Simulation summary

| crystal | case | functional | remark | core-level O 1s binding-energy shift (relative to its element's mean in the defect-free film) [eV] |
|---|---|---|---|---|
| low-density a-InGaZnO4 model with ρ = 5.24 g·cm⁻³ | O atom (neighbours Ga at 1.82 Å (which has 3 O), Ga at 1.94 Å (5 O), In at 2.08 Å (6 O); 2.68 Å from the defect) at interstitial H (charge -1; as H on metal; nearest metals Ga at 1.6 Å, Zn at 1.7 Å, In at 3.3 Å, Ga at 3.4 Å and In at 3.4 Å) | r2SCAN ΔSCF | not checked against measurements; a learned potential made the glass; usually not the lowest form at this charge; without the cell's charged background, about 0.2 eV higher per unit of positive charge | -0.40 |